{"formula": "SnGeBi2Se5", "sg": "#8", "xc": "r²SCAN", "formation energy per atom [eV atom⁻¹]": -0.33}
{"formula": "Zr4Au4Al3Ga", "sg": "#215", "xc": "LDA", "directionally averaged hole effective mass (harmonic mean) [m₀]": 0.263}
{"formula": "Ta5WRu4", "sg": "#123", "case": "(110) facet, 9.0 Å thick layer", "xc": "HSE", "workfunction [eV]": 4.69}
{"formula": "Sc2ZrNiCu2Al3", "sg": "#38", "xc": "HSE", "mean density of states in a window of roughly ±0.4 eV centred on EF [states/eV per atom]": 0.396}
{"formula": "CuAl7", "sg": "#1", "xc": "r²SCAN+D4", "mean density of states in a window of roughly ±0.4 eV centred on EF [states/eV per atom]": 0.330}
{"formula": "Sc3Te2Se2", "sg": "C2/m", "case": "(110) surface, 11.1 Å film", "xc": "r²SCAN+SOC", "workfunction [eV]": 4.15}
{"formula": "Ca3MnNiO6", "sg": "#167", "case": "neutral nickel-on-manganese antisite, 44-site supercell", "xc": "GW (G0W0@r²SCAN)", "remark": "not the ground state", "calculated max. energy gap near EF [eV]": 3.242, "calculated E_LUMO − E_HOMO [eV]": 3.242}
{"formula": "NiGe2 (nickel digermanide)", "sg": "#225", "case": "(111) facet, 13.1 Å thick layer", "xc": "r²SCAN", "average distance from each atom to its closest neighbor [Å]": 2.435, "height difference between the highest and lowest nuclei in the film [Å]": 11.32, "minimum atomic pair distance r_min [Å]": 2.410}
{"formula": "Ga2SbBi", "sg": "#115", "case": "phosphorus-on-bismuth substitution, 1 out of 8", "xc": "r²SCAN", "unit-cell edge length a [Å]": 4.370, "lattice parameter c [Å]": 6.211, "average distance from the impurity site to the 4 nearest atoms [Å]": 2.430, "per-atom volume change ΔV/V0 [%]": -2.850}
{"formula": "RbCrO3Cl", "sg": "P21/c", "case": "neutral Li interstitial, 24-atom cell", "xc": "LAK", "net spin magnetic moment per cell [μ_B]": 1, "maximum atom-resolved spin moment [μ_B]": 0.599}
{"formula": "SrCdNi6O8", "sg": "#200", "xc": "PBEsol+DMFT", "max. long-lived d moment (PM state) [μ_B]": 1.815, "maximum instantaneous local moment of a d shell [μ_B]": 1.870}
{"formula": "ordered NpAs0.5P0.5", "sg": "#123", "xc": "r²SCAN", "net magnetization [μB/atom]": 1.99}
{"formula": "SrPt2Zn4", "sg": "#136", "case": "neutral strontium self-interstitial, 28-site supercell, all Δμ = 0 relative to the elemental phases", "xc": "r²SCAN", "E_form [eV]": 3.62}
{"formula": "USb", "sg": "Fm-3m", "case": "(110) surface, 8.6 Å film", "xc": "LDA", "specific surface energy [J m⁻²]": 1.49}
{"formula": "CdZn4Te5", "sg": "Cm", "case": "(010) surface, 6.5 Å film", "xc": "r²SCAN+D4", "valence band maximum below the vacuum level [eV]": 5.44}
{"formula": "TiGaF6", "sg": "#148", "case": "neutral vacancy on the titanium sublattice, 32-site supercell, all Δμ = 0 relative to the elemental phases", "xc": "GGA-PBEsol", "E_form [eV]": 5.20}
{"formula": "PdZn5", "sg": "#65", "case": "(010) facet, 17.3 Å thick layer", "xc": "r²SCAN+SOC", "calculated energy band gap [eV]": 0.00}
{"formula": "WPd3", "sg": "#139", "xc": "GGA-PBEsol", "mean density of states in a window of roughly ±0.4 eV centred on EF [states/eV per atom]": 0.641}
{"formula": "BaV2O6", "sg": "P21/c", "xc": "HSE", "calculated lowest direct bandgap [eV]": 3.625}
{"formula": "Al2SiO5", "sg": "#58", "case": "indium-on-silicon substitution, 1 out of 4", "xc": "r²SCAN", "net spin magnetic moment per cell [μ_B]": 1, "maximum atom-resolved spin moment [μ_B]": 0.500}
{"formula": "VPd8", "sg": "#139", "case": "gold-on-palladium substitution (next to 10 Pd and 2 V), 1 out of 24", "xc": "HSE", "energy of substitution [eV]": 0.04}
{"formula": "Ga6Al2P7Sb", "sg": "#1", "case": "neutral vacancy on the phosphorus sublattice (site 5 of 7), 32-site supercell", "xc": "MS-B86bl", "remark": "doubtful: the moment doesn't fit the electron count, so bands are partly filled on this k-mesh", "net spin magnetic moment per cell [μ_B]": 0.777, "maximum atom-resolved spin moment [μ_B]": 0.116}
{"formula": "CaPtAs", "sg": "#187", "case": "strontium-on-calcium substitution, x_Sr = 25%", "xc": "GGA-PBEsol", "mean density of states in a window of roughly ±0.4 eV centred on EF [states/eV per atom]": 0.464}
{"formula": "Ag3TeSe3Br", "sg": "#160", "case": "arsenic-on-selenium substitution, 1 out of 12", "xc": "TM", "net spin magnetic moment per cell [μ_B]": 0.997, "maximum atom-resolved spin moment [μ_B]": 0.246}